scission of chemisorbed CHOH into adsorbed HCO and adsorbed H on CsCl-type RuSi(110) with Ru/Si termination by rev-vdW-DF2 (remark: this method missed its lab check) -> Ea from the adsorbed reactant 0.55 eV
SiH* → H* + Si* on Mo(110) by optB88-vdW//rev-vdW-DF2 (remark: the same calculation in rev-vdW-DF2 missed its lab check) -> Ea from the adsorbed reactant 0.35 eV
HN(CH₃)₂(a) → N(CH₃)₂(a) + H(a) step on the C49-TiSi₂(021) slab terminated by Si (bulk cell with a < c < b) by r²SCAN+rVV10//rev-vdW-DF2 (remark: the same calculation in rev-vdW-DF2 missed its lab check) -> Ea from the adsorbed reactant 0.97 eV, apparent activation energy relative to the gas-phase reactant -0.27 eV
dissociation of adsorbed NH₂NH into adsorbed NHNH and H on F-precovered Rh(111) (11.9 F atoms per nm²), slab area 1.01 × 10⁻¹⁴ cm² per cell by rev-vdW-DF2 (remark: this method missed its lab check on clean surfaces' barriers; the barrier may be too high, as the path starts above the reactants' lowest state) -> Ea from the adsorbed reactant 2.83 eV, transition-state energy relative to the separately adsorbed products 1.54 eV, transition-state energy relative to that on the clean surface, both referenced to the gas phase 0.99 eV